Formula, Symmetry, System, Theory, Remark, Result
BaMnPSb, I4/mmm, -, DFT-PBEsol, -, largest spin moment on one atom 3.160 μB
CrTaS4, #187, -, rev-vdW-DF2, -, lattice constant a 3.192 Å; lattice constant c 12.04 Å; density 5.644 g/cm³; mean distance to the nearest neighbour 2.390 Å; shortest distance from Cr to its first shell of neighbours 2.331 Å; longest distance from Cr to its first shell of neighbours 2.331 Å
SbNbC2, -, "sheet, -1.2% uniaxial strain in its plane, at right angles to a shortest lattice vector", PBE+SOC, -, electron effective mass 0.25 m_e
GeSb2Se2Te2, #25, -, DFT-PBE, -, formation energy -0.07 eV/atom
vanadium(IV) selenide, -, sheet, DFT-PBEsol, doubtful, density of states within about 0.2 eV of the Fermi level 0.740 states/eV per atom; spin polarisation near the Fermi level -10.24 %; largest spin moment on one atom 0.222 μB
Li2CaSi, #123, P4/mmm order with 67% unlike pairs, DFT-PBEsol, doubtful: it includes the strain energy of another functional's geometry, energy relative to the Fm-3m order 264.2 meV/atom
Ga2AlAs3, #8, -, PW91, -, hole mass (harmonic mean over directions) 0.095 m_e
YCu, Pm-3m, on the lattice of YZn, PET-MAD-S 1.6 (machine-learned potential), without LO-TO splitting, highest zone-center phonon 116 cm-1